DFT results

Calculations on a neutral Zr vacancy in HfZrCN [P4/mmm] (32-atom cell) with DFT-PBEsol yield a density of states within about 0.4 eV of the Fermi level of 0.232 states/eV per atom.